First-principles data

1. alpha-quartz germanium oxide, V_O center, charge +1, spin 1/2, about C1 symmetry, nucleus: Ge with 3 O at 1.76 to 1.77 Å, with the most spin: r2SCAN on HSE06 geometries (remark: this charge is never the stable one) quadrupole coupling eQVzz/h of ⁷³Ge -8.44 MHz, net spin on the atom (in its Voronoi cell) 0.597 electrons